Computed values

compound	case	method	remark	result
clean AlN(10-10)	band of the Al-N stretch of NH bonded to Al and N (mixed with the skeletal bend at NH2 bonded to Al and N; one mode per cell) at the reacting site after the step N2H4(g) → N2H3* + H* (at two bonded surface atoms (bare Al and bare N)), 1.2 nm² surface cell	rev-vdW-DF2	the product may have lower forms	harmonic wavenumber 643 cm-1
m-hafnium oxide	(Si_Hf–V_O) defect complex, charge 0, on the O site with 3 Hf at 2.04 to 2.14 Å, atom: Si with 3 O at 1.70 to 1.82 Å, part of the defect	HSE06 ΔSCF on r2SCAN geometries	such values missed their lab check; the frozen core may make Si's shifts 10 to 20% too large	core-level Si 2p binding-energy shift (relative to Si on Hf's site at charge 0) -1.85 eV